First-principles data

TaCo in Immm
functional: DFT-r2SCAN
density: 14.07 g/cm³
mean distance to the nearest neighbour: 2.489 Å
lattice constant a: 3.303 Å
lattice constant b: 3.784 Å
lattice constant c: 13.59 Å
shortest distance from Co to another atom: 2.480 Å

LaScH2ClI3 in P3m1
functional: HSE06+D3
density: 4.886 g/cm³
mean distance to the nearest neighbour: 2.657 Å
lattice constant a: 3.955 Å
lattice constant c: 30.21 Å
mean distance from the La site to its 3 nearest neighbours: 2.284 Å

L21 ZrCo₂Ga, -1% isotropic strain within the (001) plane
functional: DFT-PBEsol
density: 8.750 g/cm³
mean distance to the nearest neighbour: 2.581 Å
shortest distance from Co to its first shell of neighbours: 2.581 Å
longest distance from Co to its first shell of neighbours: 2.581 Å
strain normal to the (001) plane: 1.140 %

SrCuO₂ in Cmmm
functional: DFT-r2SCAN
density: 5.378 g/cm³
mean distance to the nearest neighbour: 2.056 Å
lattice constant a: 7.370 Å
lattice constant b: 9.639 Å
lattice constant c: 3.184 Å
mean distance from the Cu site to its first shell of neighbours: 1.930 Å
measured: SrCuO2 (Cmcm): density = 5.32 g/cm³ (single crystal, X-ray density)

Mo₂Ag₂NiAl₃ in P4mm
functional: DFT-r2SCAN
density: 7.558 g/cm³
mean distance to the nearest neighbour: 2.668 Å
lattice constant a: 3.772 Å
lattice constant c: 8.450 Å
mean distance from the Ni site to its 12 nearest neighbours: 2.743 Å

Co₄CuNiAl₂ in Cmmm
functional: DFT-PBEsol
density: 7.715 g/cm³
mean distance to the nearest neighbour: 2.482 Å
lattice constant a: 5.028 Å
lattice constant b: 7.034 Å
lattice constant c: 5.014 Å
mean distance from the Cu site to its 12 nearest neighbours: 2.510 Å

double perovskite Ca₂LaNbO₆
functional: DFT-r2SCAN
density: 4.847 g/cm³
mean distance to the nearest neighbour: 2.099 Å
lattice constant a: 5.654 Å
lattice constant b: 5.999 Å
lattice constant c: 9.957 Å
β of the conventional cell: 124.1 °

Cd₄AsSe₂I in Aem2
functional: DFT-HSE06
density: 5.359 g/cm³
mean distance to the nearest neighbour: 2.648 Å
lattice constant a: 8.949 Å
lattice constant b: 8.953 Å
lattice constant c: 12.52 Å

BaSrYVO₆ in I4̄
functional: DFT-HSE06
density: 5.657 g/cm³
mean distance to the nearest neighbour: 2.079 Å
lattice constant a: 5.741 Å
lattice constant c: 8.207 Å
mean distance from the V site to its 6 nearest neighbours: 1.878 Å

MnPd2Au in Fm-3m
functional: DFT-PBEsol
density: 12.60 g/cm³
mean distance to the nearest neighbour: 2.709 Å
lattice constant a: 6.257 Å
mean distance from the Au site to its 8 nearest neighbours: 2.709 Å

Mn₄Cu₃Al in Immm
functional: DFT-PBEsol
density: 8.100 g/cm³
mean distance to the nearest neighbour: 2.340 Å
lattice constant a: 3.948 Å
lattice constant b: 4.000 Å
lattice constant c: 11.36 Å
mean distance from the Cu site to its 14 nearest neighbours: 2.606 Å

BaScGa₂O₆ in R3̄
functional: DFT-r2SCAN
density: 4.615 g/cm³
mean distance to the nearest neighbour: 2.041 Å
lattice constant a: 5.260 Å
lattice constant c: 18.82 Å
mean distance from the Ga site to its 3 nearest neighbours: 1.952 Å

VTe (vanadium monotelluride) in Cmcm
functional: DFT-PBEsol
density: 7.181 g/cm³
mean distance to the nearest neighbour: 2.755 Å
lattice constant a: 4.191 Å
lattice constant b: 7.187 Å
lattice constant c: 5.482 Å
mean distance from the Te site to its 6 nearest neighbours: 2.771 Å

KVO2 in C2/m
functional: DFT-PBEsol
density: 4.303 g/cm³
mean distance to the nearest neighbour: 2.168 Å
lattice constant a: 5.269 Å
lattice constant b: 2.980 Å
lattice constant c: 6.252 Å
β of the conventional cell: 106.3 °

KSbF₄ in C2
functional: DFT-r2SCAN
density: 3.702 g/cm³
mean distance to the nearest neighbour: 2.122 Å
lattice constant b: 4.589 Å
mean distance from the K site to its 8 nearest neighbours: 2.818 Å

La2FeAlS6 in Fm-3m
functional: DFT-PBEsol
density: 4.858 g/cm³
mean distance to the nearest neighbour: 2.444 Å
lattice constant a: 9.110 Å
mean distance from the S site to its 2 nearest neighbours: 2.278 Å